Simulation summary

At the transition-state theory on optB88-vdW//r2SCAN+rVV10 level, the reaction MoF6 → MoF5* + F* at a full inhibitor layer of butylphosphonic acid (bound by BuPO3H2 → PC4H10O3* + ½ H2; 5.4 per nm²) on W (110), bare (cell footprint 1.48 nm², gas pressure set to 10 Pa) (remark: not checked against measurements; each molecule is taken to wait as the bound ion; from a constrained structure, not a true saddle; the adsorbed precursor is ionized, so this holds only at about one per cell; the inhibitors move aside, over an unknown barrier; the product can fall back, so it assumes a further step that takes 1 s; the top may be a constrained point on the way into the layer; with estimated vibrations) shows a log10(net TOF / s⁻¹) at 250 °C, without competing reactions of -16.4, a log10(net TOF / s⁻¹) at 400 °C, without competing reactions of -13.0 and a log10(net TOF / s⁻¹) at 550 °C, without competing reactions of -11.2.
According to optB88-vdW//r2SCAN+rVV10, the reaction [C4H9S]* + SiH(NMe2)3 → NMe2* + [C4H9S]SiH(NMe2)2 (SiH(NMe2)3 = tris(dimethylamino)silane) at a full inhibitor layer of butanethiol (bound by BuSH → C4H9S* + ½ H2; 5.7 per nm²), less one molecule per cell, on Ru (0001), bare (surface cell area 1.57 nm²) (remark: not checked against measurements; from a constrained structure, not a true saddle) has a TS energy relative to separated reactants of 3.94 eV and an activation barrier from the adsorbed state of 4.76 eV.